DFT results

[rev-vdW-DF2] CH3CHCH adsorbed on Ir(100) (remark: some starts fell apart, so it may be short-lived): shortest C-Ir distance (adsorbate C, surface Ir) = 2.03 Å, shortest H-Ir distance (adsorbate H, surface Ir) = 1.92 Å, longest intra-adsorbate C-H bond length = 1.18 Å, d_max(C-C) within the adsorbate = 1.51 Å